First-principles data

DFT-PBE gives a neutral Co monovacancy (VCo) (4-fold site) in Co3O4 in No. 227 (28-atom cell) a calculated largest gap near E_F of 0.289 eV and a calculated highest occupied to lowest unoccupied eigenvalue gap of 0.000 eV. DFT-HSE06 predicts that a Si dopant on an As site (SiAs) (site 2 of 2) in Al5InP3As3 in No. 8 (11.1% Si) has a calculated largest gap near E_F of 1.271 eV and a calculated highest occupied to lowest unoccupied eigenvalue gap of 0.000 eV.